We ran r2SCAN on a complex of a fluorine substitutional on oxygen and an indium substitutional on hafnium in monoclinic HfO$_{2}$ (O site (3 × Hf, 2.04–2.14 Å), q = -2) and found that its atoms-in-molecules (AIM) charge of one hafnium atom 4.4 Å from the defect's center is 2.63 e.